Calculated properties

When MgBe3Cd2Se6 (space group P1, no. 1) is calculated with mTASK, the calculated bandgap energy is 3.9 eV. We ran HSE06 hybrid DFT on the (110) face of IrNiCu2 (space group P4mm, no. 99) (3.7 Å thick film) and found that its calculated bandgap energy is 0.0 eV. When ordered La2TiN2Te0.5S1.5 (space group Amm2, no. 38) is calculated with HSE06 hybrid DFT, the calculated bandgap energy is 1.3 eV. We ran HSEsol on the (100) face of CaTiF6 (calcium fluorotitanate) (space group C2/m, no. 12) (4.1 Å thick film) and found that its calculated bandgap energy is 6.8 eV.